First-principles data

We ran r2SCAN+rVV10 on Hf0.5Zr0.5O2 + 6.25 at.% Sc (cation basis), orthorhombic Pbca, antipolar, with 1.56% of O sites empty to balance the dopant charge (on a (111) polar-phase template at -3% epitaxial strain, in its own energetically favored orientation, one Hf15Zr15Sc2O63 quasirandom configuration) (remark: not checked against measurements) and found that its film energy relative to the polar orthorhombic phase (Pca2_1) film is -19.9 meV per formula unit.